DFT results

clean (100) surface of TiN, reaction TiCl4 → TiCl4* (between the inhibitors) at a full inhibitor layer of acetylacetone (enol) (bound by Hacac → C5H7O2* + ½ H2; 3.4 per nm²), less one molecule per cell,, lateral cell area: 1.78 nm² / rev-vdW-DF2//r2SCAN+rVV10 (remark: not checked against measurements; the top may be a constrained point on the way into the layer) / transition-state energy relative to the separated reactants -0.49 eV
amorphous RuO2 film on Ru(0001) bearing 3.8 OH/nm² (model of the native oxide on Ru), reaction [C6H6N]* + HfCl4 → Cl* + [C6H6N]HfCl3 at a full inhibitor layer of aniline (bound by aniline + OH* → C6H6N* + H2O; 3.8 per nm²), lateral cell area: 1.57 nm² / rev-vdW-DF2//r2SCAN+rVV10 (remark: not checked against measurements; from a constrained structure, not a true saddle; its electronic state is in doubt; one patch of a glass that a learned potential made; the products lie above the transition state) / transition-state energy relative to the separated reactants 0.60 eV
clean (110) surface of tungsten, reaction AlCl3 → AlCl2* + Cl* at a full inhibitor layer of (dimethylamino)trimethylsilane (bound by SiMe3(NMe2) → SiC5H14N* + ½ H2; 2.0 per nm²), lateral cell area: 1.48 nm² / r2SCAN+rVV10 (remark: not checked against measurements; the inhibitors move aside, over an unknown barrier; the top may be a constrained point on the way into the layer) / transition-state energy relative to the separated reactants -0.68 eV
clean (110) surface of molybdenum, reaction [C2H5O]* + Ru(tmm)(CO)3 → [C2H5O]Ru(tmm)(CO)2* + CO (Ru(tmm)(CO)3 = tricarbonyl(trimethylenemethane)ruthenium) at a full inhibitor layer of ethanol (bound by EtOH → C2H5O* + ½ H2; 5.9 per nm²), lateral cell area: 1.54 nm² / optB88-vdW//r2SCAN+rVV10 (remark: not checked against measurements; from a constrained structure, not a true saddle) / transition-state energy relative to the separated reactants 3.01 eV / activation energy E_a referenced to the adsorbed state 3.55 eV
bare Ru(0001), reaction [C2H3O2]* + Ta(NMe2)5 → NMe2* + [C2H3O2]Ta(NMe2)4* (Ta(NMe2)5 = pentakis(dimethylamido)tantalum) at a full inhibitor layer of acetic acid (bound by AcOH → C2H3O2* + ½ H2; 7.6 per nm²), less one molecule per cell,, 1.57 nm² cell / r2SCAN+rVV10 (remark: not checked against measurements; from a constrained structure, not a true saddle) / transition-state energy relative to the separated reactants 2.66 eV / activation energy E_a referenced to the adsorbed state 3.28 eV
a-Al2O3 with a surface OH coverage of 7.2 per nm², reaction O-H* + MoO2Cl2 → O-MoO2Cl* + HCl at a full inhibitor layer of (diethylamino)trimethylsilane (bound by SiMe3(NEt2) + H* → SiC3H9* + C4H11N; 2.7 per nm²), less one molecule per cell,, lateral cell area: 1.11 nm² / rev-vdW-DF2//r2SCAN+rVV10 (remark: not checked against measurements; one patch of a glass that a learned potential made; the slab has a lower form) / transition-state energy relative to the separated reactants 0.12 eV / activation energy E_a referenced to the adsorbed state 1.07 eV / adsorbed-product state energy with respect to the isolated reactants -0.47 eV / overall reaction energy, separated reactants to separated products -0.12 eV
non-crystalline SiOₓ of composition x = 1.5 (Si44O66 cell), reaction Si-Si + H2O → Si-OH + H-Si of one molecule with one Si-Si bond, minimum encountered when sampling such bonds / r2SCAN+rVV10 (remark: barely checked against measurements; the glass is a bond-switching model; probably about 0.2 eV too low, to judge by coupled cluster on molecules) / TS energy (relative to the isolated molecule and bare glass) 0.97 eV
clean (111) surface of copper, reaction [C4H9S]* + TaCl5 → Cl* + [C4H9S]TaCl4 at a full inhibitor layer of butanethiol (bound by BuSH → C4H9S* + ½ H2; 6.1 per nm²), less one molecule per cell,, lateral cell area: 1.48 nm² / optB88-vdW//r2SCAN+rVV10 (remark: not checked against measurements; from a constrained structure, not a true saddle; the top may be a constrained point on the way into the layer) / transition-state energy relative to the separated reactants 0.22 eV
amorphous HfO2 with 6.7 OH per nm², reaction MoCl5 → MoCl4* + Cl* at a full inhibitor layer of bis(dimethylamino)dimethylsilane (bound by SiMe2(NMe2)2 + H* → SiC4H12N* + C2H7N; 1.7 per nm²), 1.19 nm² cell / HSE06-D3(BJ)//r2SCAN+rVV10 (remark: not checked against measurements; a higher saddle may lie on the way; an unconfirmed saddle; one patch of a glass that a learned potential made) / transition-state energy relative to the separated reactants -0.57 eV / ΔE‡ shift of the TS level by the inhibitor (inhibited − uninhibited, best site on each) 2.33 eV
a-SiO2 with a surface OH coverage of 4.1 per nm², reaction [C2H3O2]* + Ru(EtCp)(dmpd) → dmpd* + [C2H3O2]Ru(EtCp) (Ru(EtCp)(dmpd) = (2,4-dimethylpentadienyl)(ethylcyclopentadienyl)ruthenium) at a full inhibitor layer of acetic acid (bound by AcOH + OH* → C2H3O2* + H2O; 3.4 per nm²), less one molecule per cell,, lateral cell area: 1.45 nm² / optB88-vdW//r2SCAN+rVV10 (remark: not checked against measurements; a higher saddle may lie on the way; from a constrained structure, not a true saddle; one patch of a glass that a learned potential made; the slab has a lower form) / transition-state energy relative to the separated reactants 3.12 eV / activation energy E_a referenced to the adsorbed state 4.18 eV
hydroxylated m-ZrO2(-111) with 4.5 bridging OH/nm², reaction O-H* + Ru(tmm)(CO)3 → O-Ru(CO)3(tmm·H)* (Ru(tmm)(CO)3 = tricarbonyl(trimethylenemethane)ruthenium) at a full inhibitor layer of butylphosphonic acid (bound by BuPO3H2 + OH* → PC4H10O3* + H2O; 4.5 per nm²), less one molecule per cell,, lateral cell area: 1.33 nm² / HSE06-D3(BJ)//r2SCAN+rVV10 (remark: not checked against measurements; a higher saddle may lie on the way; from a constrained structure, not a true saddle; the reference layer relaxed to a lower form; the true top may be higher) / transition-state energy relative to the separated reactants 2.78 eV / activation energy E_a referenced to the adsorbed state 3.36 eV / ΔE‡ shift of the TS level by the inhibitor (inhibited − uninhibited, best site on each) 2.60 eV
a-SiCN:H with 39 at.% H (modeled as Si36N22C28H54), reaction Si-C + H2 → Si-H + H-C of one molecule with one Si-C bond, one scissile bond (1.89 Å) chosen for a low-lying product state, attacked Si centre bound to 1 H, 1 N and 2 C, leaving-group C bound to 1 H and 3 Si at 90°, 110° and 146° to the scissile bond / r2SCAN+rVV10 (remark: barely checked against measurements; the glass is a bond-switching model; probably about 0.2 eV too low, to judge by coupled cluster on molecules) / TS energy (relative to the isolated molecule and bare glass) 2.22 eV / activation energy relative to the molecule's lowest-energy state next to the bond 2.32 eV